First-principles data

crystal  space group  functional  remark  result
Ca2Ga2Se2S3  No. 164  r2SCAN+rVV10  -  exfoliation energy 15.3 meV/Å²; exfoliation energy 23 meV/atom; exfoliation energy from a better stacking 15.6 meV/Å²; layer ionisation energy 5.88 eV; layer electron affinity 4.37 eV
ScHf3Te8  No. 166  r2SCAN+rVV10  -  exfoliation energy 17.2 meV/Å²; exfoliation energy 78 meV/atom; exfoliation energy from a better stacking 20.3 meV/Å²; layer states at Fermi level 0.16 per eV per atom; layer work function 5.52 eV
VTcSe4  No. 8  r2SCAN+rVV10  -  exfoliation energy 21.7 meV/Å²; exfoliation energy 68 meV/atom; layer step in vacuum level 0.06 eV; layer thickness between outermost nuclei 3.60 Å; layer spacing in the crystal 6.46 Å
chromium selenide bromide  No. 156  r2SCAN+rVV10  -  exfoliation energy 17.1 meV/Å²; exfoliation energy 64 meV/atom; layer step in vacuum level 0.79 eV; layer net moment 3 μB per formula unit
C10H8Dy2N4O14S  No. 15  r2SCAN+rVV10  4f levels left out  exfoliation energy 46.3 meV/Å²; exfoliation energy 50 meV/atom; exfoliation energy without relaxing the layer 56.6 meV/Å²; layer ionisation energy 6.21 eV
GeSiTe3  No. 162  r2SCAN+rVV10  -  exfoliation energy 20.6 meV/Å²; exfoliation energy 85 meV/atom; exfoliation energy from a better stacking 21.1 meV/Å²; layer states at Fermi level 0.51 per eV per atom; layer work function 5.15 eV
zinc hexafluoroarsenate  No. 2  r2SCAN+rVV10  -  exfoliation energy 15.3 meV/Å²; exfoliation energy 23 meV/atom; layer ionisation energy 11.14 eV; layer electron affinity 5.61 eV
AuInS2  No. 49  r2SCAN+rVV10  -  exfoliation energy 21.6 meV/Å²; exfoliation energy 119 meV/atom; exfoliation energy from a better stacking 21.8 meV/Å²; layer ionisation energy 6.34 eV
hafnium ditelluride  No. 186  r2SCAN+rVV10  -  exfoliation energy 18.5 meV/Å²; exfoliation energy 85 meV/atom; layer states at Fermi level 0.15 per eV per atom; layer band overlap 0.05 eV; layer work function 4.82 eV
SrSnBi  No. 63  r2SCAN+rVV10  -  exfoliation energy 37.1 meV/Å²; exfoliation energy 133 meV/atom; layer states at Fermi level 0.37 per eV per atom; layer work function 3.79 eV; layer thickness between outermost nuclei 6.76 Å
triarsenic acid  No. 2  r2SCAN+rVV10  -  exfoliation energy 35.0 meV/Å²; exfoliation energy 64 meV/atom; exfoliation energy without relaxing the layer 56.4 meV/Å²; layer ionisation energy 8.03 eV; layer electron affinity 3.52 eV
C8H7CoNO5  No. 2  r2SCAN+rVV10  -  exfoliation energy 26.3 meV/Å²; exfoliation energy 52 meV/atom; layer ionisation energy 4.64 eV; layer electron affinity 2.73 eV
HgIn2Se3  No. 12  r2SCAN+rVV10  -  exfoliation energy 11.8 meV/Å²; exfoliation energy 42 meV/atom; layer ionisation energy 5.74 eV
CaSnI4  No. 10  r2SCAN+rVV10  -  exfoliation energy 11.0 meV/Å²; exfoliation energy 64 meV/atom; layer ionisation energy 6.08 eV
CuMnFeTe3  No. 11  r2SCAN+rVV10  -  exfoliation energy 20.5 meV/Å²; exfoliation energy 72 meV/atom; layer states at Fermi level 0.43 per eV per atom; layer work function 4.94 eV; layer net moment 0.68 μB per formula unit
tin disulfide  No. 166  r2SCAN+rVV10  -  exfoliation energy 15.8 meV/Å²; exfoliation energy 61 meV/atom; exfoliation energy from a better stacking 16.0 meV/Å²
Li2PdBr6  No. 162  r2SCAN+rVV10  -  exfoliation energy 11.4 meV/Å²; exfoliation energy 46 meV/atom; exfoliation energy from a better stacking 13.7 meV/Å²; layer ionisation energy 7.44 eV
Mg2ZrN2  No. 164  r2SCAN+rVV10  -  exfoliation energy 136.4 meV/Å²; exfoliation energy 240 meV/atom; exfoliation energy from a better stacking 140.8 meV/Å²; layer states at Fermi level 0.23 per eV per atom; layer work function 4.54 eV
NiIrSe4  No. 12  r2SCAN+rVV10  -  exfoliation energy 38.4 meV/Å²; exfoliation energy 145 meV/atom; exfoliation energy from a better stacking 39.8 meV/Å²; layer states at Fermi level 0.44 per eV per atom; layer work function 5.43 eV
nickel disulfide  No. 166  r2SCAN+rVV10  -  exfoliation energy 14.2 meV/Å²; exfoliation energy 45 meV/atom; exfoliation energy from a better stacking 22.5 meV/Å²; layer ionisation energy 5.98 eV
CrSeS  No. 11  r2SCAN+rVV10  -  exfoliation energy 28.2 meV/Å²; exfoliation energy 96 meV/atom; layer states at Fermi level 0.49 per eV per atom; layer work function 6.08 eV; layer net moment 2.18 μB per formula unit
Cu2WTe4  No. 111  r2SCAN+rVV10  -  exfoliation energy 21.0 meV/Å²; exfoliation energy 99 meV/atom; exfoliation energy from a better stacking 23.2 meV/Å²
NbPt2Se3  No. 11  r2SCAN+rVV10  -  exfoliation energy 23.8 meV/Å²; exfoliation energy 74 meV/atom; exfoliation energy from a better stacking 24.9 meV/Å²; layer states at Fermi level 0.43 per eV per atom; layer work function 5.17 eV
PdSnSe4  No. 10  r2SCAN+rVV10  -  exfoliation energy 22.3 meV/Å²; exfoliation energy 92 meV/atom; exfoliation energy from a better stacking 23.5 meV/Å²